When Ni at the Σ9 (221)[1-10] symmetric tilt grain boundary in bcc Mo (one solute atom per 0.89 nm²) is calculated with r2SCAN (remark: not checked against measurements), the E(solute at its most stable site on either fracture surface) − E(solute on a substitutional site in bulk Mo) is -1.48 eV. We ran r2SCAN on Mo substituting for Si at the C core of a 90° Shockley partial in SiC (carborundum) [F-43m, no. 216] (Burgers vector 1/6⟨112⟩, line along ⟨110⟩, glide plane (111), core structure: glide set, with the double-period reconstruction, one defect per 12.3 Å of line) (remark: this method missed its lab check in Si) and found that its segregation energy from the bulk (charge state +1) to the dislocation core (charge state 0), Fermi level at mid-gap, sign chosen so that positive means attraction is 1.66 eV, its binding energy to the dislocation in charge state +1 (positive = attractive) is 1.17 eV and its binding energy to the dislocation in charge state 0 (positive = attractive) is 1.74 eV. We ran HSE06-D3(BJ)//r²SCAN+rVV10 on the reaction O-H* + TiCl4 → O-TiCl3* + HCl (first ligand exchange) on Si0.5Ge0.5(100) with OH on the Si end and H on the Ge end of every dimer, alternating sides along the dimer row (surface supercell of 1.22 nm²) (remark: not checked against measurements; one random arrangement of the alloy) and found that its E_ads of the unreacted molecule (negative = bound) is -0.99 eV, its reaction energy after desorption of the gaseous product, relative to the separated reactants is -0.61 eV, its energy of the separated products relative to the separated reactants, at the best site found is -0.67 eV, its reaction energy excluding product desorption (separated reactants to adsorbed products) is -0.83 eV and its desorption energy of the gaseous product is 0.21 eV. When Mn substituting for Ru at the Σ7 (321)[-111] symmetric tilt grain boundary in CsCl-type RuAl (1.0 solute atoms per nm²) is calculated with LDA, the magnetic moment at the Mn solute site is 2.68 Bohr magnetons. We ran PBE0-D3(BJ)/SMD//B3LYP-D4 on the reaction HF + GeF3(NH2) → NH3 + GeF4 in aqueous solution (solutes in molecular (undissociated) form, 1 M in pure water, implicit solvation only) (remark: checked against only a few measurements; the continuum hydrates HF too weakly) and found that its G(products) − G(reactants) at 25 °C is 4.7 kJ mol⁻¹. We ran optB88-vdW//rev-vdW-DF2 on *CH3NCH2 → *CH3NCH + *H over Ni(111) (remark: the same calculation in rev-vdW-DF2 missed its lab check) and found that its forward activation barrier from the adsorbed reactant is 0.33 eV and its energy of the activated complex relative to the reactant in the gas phase is -0.99 eV. We ran r²SCAN+rVV10//rev-vdW-DF2 on the reaction SiHCl3* → SiHCl2* + Cl* on Si-terminated NbSi2(10-12) precovered with 5.2 I per nm² (1.53 nm² cell) (remark: not checked against measurements; the surface itself rearranges) and found that its reaction energy at infinite separation of the adsorbed species is -0.48 eV. We ran r2SCAN on Bi_C at the ISF on the (111) plane in C (carbon) [Fd-3m, no. 227] (0 charge state, its own carrier present, heavy-doping regime) (remark: not checked against measurements) and found that its E_seg at the site nearest the fault plane, negative for binding is -1.202 eV. We ran rev-vdW-DF2 on *CHCCHCHO → *CHCCHCO + *H over Rh(100) and found that its C-H bond length in the transition state (breaking bond) is 1.34 Å, its modulus of the imaginary harmonic frequency of the transition structure on a rigid slab is 85 cm^-1, its net adsorbate charge at the transition state from Bader analysis is -0.53 e and its ΔE_ZPE‡ for the forward reaction is -0.16 eV. We ran HISS on V_O near the Al2O3/In0.5Ga0.5As(001) interface (As-terminated In0.5Ga0.5As) (1.3 Å into the amorphous Al2O3 from interface 2, the lower As-terminated (001) face of In0.5Ga0.5As against Al2O3, at a site bonded to 3 Al) (remark: one site in one model; includes a wider rearrangement of the stack; not converged with the cell's size; a lower structure may be missing; the same calculation in HSE06 missed its lab check) and found that its effective Hubbard correlation energy U of the defect at charge +1 is -1.61 eV. We ran ωB97M-V//ωB97X-D3(BJ) on the gas-phase dissociative electron attachment e⁻ + Ti(NMe2)3(SMe) → Ti(NMe2)2(SMe)⁻ + NMe2 (remark: not checked against measurements) and found that its 0 K thermochemical limit for the reaction is 2.69 eV. We ran r2SCAN on a metal with a share of the trapped electrons at an O vacancy holding one H (charge -1; with two electrons trapped on metals) in amorphous In-Zn oxide (In:Zn = 1:5) (remark: such values missed their lab check; a learned potential made the glass; most sites may ionize in a larger cell; some sites include a lasting rearrangement of the glass; most sites are probably less stable than at charge +1) and found that its average of abs(C_Q) for zinc-67 over the 13 sites where it is bound to 3 O is 17.5 MHz.